Simulation summary

θ-Al2O3, (F_O + F_O) complex, charge -1, spin 1/2, on the O site with 3 Al at a mean 1.83 Å and the O site with 3 Al at a mean 1.79 Å, about C1 symmetry, nucleus: O with 3 Al at 1.75 to 1.90 Å, 3.06 Å from the atom with the most spin / r2SCAN on HSE06 geometries (remark: in a test radical the isotropic part was over 25% off the all-electron value) / Fermi contact hyperfine coupling a_iso of ¹⁷O: -42.5 MHz / axial component of the ¹⁷O hyperfine tensor, (A∥ − A_iso)/2: -4.90 MHz
Ti2CN (I41/amd), point defect Pd_i, ordered alloy / r2SCAN (remark: not checked against measurements; it pushes an atom of N off its site) / Pd defect formation energy (reference: elemental bulk Pd): 8.24 eV
wurtzite ZnO (P63mc), Se on O's site, net spin 1 μB at charge +1 and 0 μB at charge 0 / HSE06 + one-dimensional multiphonon theory (remark: from an extrapolated curve; such values missed their lab check badly, and real capture can be far faster) / direct nonradiative multiphonon hole capture cross section at T = 300 K, initial charge state 0: 2.5e-15 cm² / direct nonradiative multiphonon hole capture cross section at T = 150 K, initial charge state 0: 3.6e-15 cm² / direct nonradiative multiphonon hole capture cross section at T = 450 K, initial charge state 0: 1.9e-15 cm² / Cp (300 K, direct multiphonon capture, defect charge q = 0 before capture): 2.2e-08 cm³/s / thermal activation energy of σp near 300 K, hole capture by the defect in charge state 0: -0.01 eV
Ru(CO)4 on O-precovered Ru(0001) (5.9 O/nm²), surface cell area 1.02 nm² / rev-vdW-DF2 / shortest adsorbate-surface Ru-Ru bond length: 2.58 Å / d(C_ads–Ru_surf), shortest: 2.09 Å / d(O_ads–Ru_surf), shortest: 2.38 Å / maximum Ru-C bond length within the adsorbate: 2.06 Å / maximum C-O bond length within the adsorbate: 1.21 Å
substitutional F at the O site in a-InGaZnO with In:Ga:Zn = 5:1:3, averaged over sites / HSE06 (relaxed in HSE06) (remark: a learned potential made the glass; not checked against measurements; a lower hop is often missed; one hop doesn't show how mobile it is) / lowest single-hop migration barrier of F, charge +1: 1.46 eV
2H-AlN, (V_N + Zn_Al) complex, charge +1, spin 1/2, about Cs symmetry, nucleus: N with 4 Al at 1.84 to 1.92 Å, 1.84 Å from the atom with the most spin, mean of 2 alike / HSE06 / isotropic part of the nitrogen-14 hyperfine tensor: 5.09 MHz / ¹⁴N anisotropic hyperfine constant b (A∥ = a + 2b): 1.27 MHz / quadrupolar coupling constant CQ for nitrogen-14: 0.38 MHz / nuclear quadrupole coupling asymmetry η: 0.48 / N↑ − N↓ in the atom's Voronoi cell: 0.025 electrons / s-orbital spin population in the atom's PAW sphere: 0.002 electrons
ZnMgO2 (Pmc21), point defect Fe_Mg, ordered alloy / HSE06 (remark: this method missed its lab check on levels) / E_ZPL (hole capture, initial charge 0): 3.03 eV / reorganization energy for hole capture by the q = 0 defect: 1.07 eV / average phonon energy ⟨ħω⟩ for hole trapping at a defect of charge 0: 68 meV / lower bound on the Huang–Rhys factor S for hole capture in charge state 0: 15.7 / classical energy barrier for hole capture by multiphonon emission at charge 0: 0.91 eV / luminescence band maximum for radiative capture of a hole by the defect with charge 0: 1.97 eV
amorphous In-Ga-Zn-O (In:Ga:Zn = 4:1:1), O atom (bonded to 2 In and 1 Zn; 3.10 Å from the defect) at an O vacancy (charge 0; the missing O was bonded to 3 In and 1 Zn; nearest metals In at 1.9 Å, In at 2.2 Å, Zn at 2.5 Å, In at 2.6 Å and Ga at 3.2 Å) / r2SCAN (remark: such values missed their lab check; a learned potential made the glass) / C_Q(¹⁷O): 5.34 MHz / asymmetry parameter of the nuclear quadrupole interaction: 0.50
isolated W_ad on Au(111) (biaxial tension, ε = 1.5%) / transition-state theory on PBEsol with r2SCAN+rVV10's prefactor (remark: not checked against measurements; the adatom is metastable, as it's lower once it enters or rearranges the surface) / single-path hopping rate in the most favorable direction at 25 °C: 1.1e+10 s⁻¹ / single-path hopping rate in the most favorable direction at 100 °C: 3.2e+10 s⁻¹ / single-path hopping rate in the most favorable direction at 250 °C: 1.1e+11 s⁻¹
clean Si(100)-p(2×2) asymmetric-dimer surface after addition of 10.2 Cl/nm², one impact of a neutral 25 eV Kr atom, straight down the normal, aimed 1.55 Å off the Cl atom sitting 0.7 Å below the top and 1.81 Å off the Cl atom sitting 1.9 Å below the top, slab at 0 K, depth measured downward from the host's highest atom, negative above / r2SCAN molecular dynamics (remark: one trajectory, not a mean) / slab kinetic energy at 47.2 fs: 5.38 eV / slab kinetic energy at 58.9 fs: 7.57 eV / slab kinetic energy at 126.6 fs: 6.04 eV / slab kinetic energy at 258.6 fs: 7.67 eV / slab kinetic energy at 393.6 fs: 6.10 eV / slab kinetic energy at 516.6 fs: 6.36 eV
adsorbate-free Co(0001) surface, ordered monolayer of the alkyne C12H5F17 (R-C≡CH → RCC* + ½ H2, R = 1H,1H,2H,2H-perfluorodecyl) / r2SCAN+rVV10 on rev-vdW-DF2 geometries (remark: this kind of calculation missed its lab check) / molecular areal density of lowest energy per molecule (candidates 2.72, 3.17 and 3.81): 3.17 molecules/nm²
adsorbate-free Pd(111) surface, ordered monolayer of the phosphonic acid C12H27O3P (R-PO(OH)2 → RPO3H* + ½ H2, R = dodecyl), 1-molecule cell, 3.81 molecules/nm² / r2SCAN+rVV10 on rev-vdW-DF2 geometries (remark: not checked against measurements; r2SCAN+rVV10's magnetism here may be an artefact) / reaction energy per molecule relative to the uncoated surface and gas-phase molecules (negative = favorable): -2.22 eV / work function of the bare surface: 5.33 eV